DFT (PBE) run on orthorhombic Y₂Sc₃Al₂InN₈ (Pmm2), under +5.4% shear between [100] and [010] finished: hole mass (harmonic mean over directions) = 0.430 m_e, energy relative to the unstrained cell = 15.26 meV/atom, shear stress = 7.610 GPa
DFT (PBE) run on monoclinic ordered Cd₀.₇₅Zn₀.₂₅Se (P2₁), +0.5% [001] uniaxial strain finished: hole mass (harmonic mean over directions) = 0.219 m_e, energy relative to the unstrained cell = 0.092 meV/atom, uniaxial stress, positive in tension = 0.208 GPa
MS2 run on monoclinic InSc₃AlN₅ (Cm) finished: hole mass (harmonic mean over directions) = 0.602 m_e
r2SCAN+D3(BJ) run on o-silicon diphosphide (Pbam) finished: hole mass (harmonic mean over directions) = 0.680 m_e